| Formula | Symmetry | Method | Electron effective mass m* [m₀] |
|---|---|---|---|
| MgWO4 | I41/a | PBEsol | 1.53 |